1. Sc4Ir7Si6 (Im-3m), Zr substituting for Sc, 1 in 8: r2SCAN meta-GGA substitutional energy 0.1 eV
2. β-germanium nitride, (0001) face, 6.2 Å film: PBEsol+D3 (remark: doubtful: it includes the strain energy of another functional's geometry) surface energy 2.3 J/m2
3. titanium dioxide, (100) thin film, about 9 Å thick, with Se for the outermost O: DFT (PBE) avg. NN distance r_NN 2.013 Å, separation of the outermost nuclei along the surface normal 10.42 Å, distance from a substituted site to the nearest host atom in the film 2.511 Å
4. niobium disilicide (P3_212), point defect H(i)^{0}, 27-atom cell: DFT (PBEsol) (remark: doubtful: the average over energy may be far from the value at the Fermi level itself, and can even change the other way) electronic density of states near the Fermi level (within about 0.4 eV) 0.316 states/eV per atom
5. Cd1 O3 Zn2 (P3m1), point defect Fe(Zn) (site 3 of 4), 1 in 12: DFT (PBE) substitutional energy 0.6 eV
6. ordered ScIn0.5Al0.5O3 (R3), point defect Cd(Al), 1 in 4: PET-OMat-S (machine-learned potential) substitutional energy 6.1 eV
7. WC-type NbN (P-6m2), neutral H interstitial, under -0.8% of biaxial strain in the (0001) plane, 36-atom cell: vdW-DF-C09 electronic density of states near the Fermi level (within about 0.4 eV) 0.094 states/eV per atom
8. palladium monogermanide, (001) thin film, about 10 Å thick, with Si for the outermost Ge: DFT (PBE) work function φ 4.6 eV
9. Al1 Cu1 S1 Se1 (Cm), point defect Se(S)^{0}, under -2.25% of biaxial strain in the (11-20) plane (on the ordered crystal's own axes), 36-atom cell: DFT (PBE) mean radial displacement of the defect's first coordination shell (positive outward) 0.110 Å, maximum atomic displacement in the host lattice 0.135 Å
10. vanadium(III) oxychloride (Pmmn), 2D form, 2 layers: rev-vdW-DF2 electronic density of states near the Fermi level (within about 0.2 eV) 0.783 states/eV per atom, spin polarization ratio near the Fermi energy 100 %, max. atomic spin moment m_s 1.872 Bohr magnetons
11. Al2 As2 B3 P3 (Cm): DFT (PBEsol) mean shortest distance from P to any other atom 1.999 Å, mean shortest distance from As to any other atom 2.090 Å
12. Cl1 Cr1 O4 Sr2 (Pbcm): r2SCAN meta-GGA max. atomic spin moment m_s 0.746 Bohr magnetons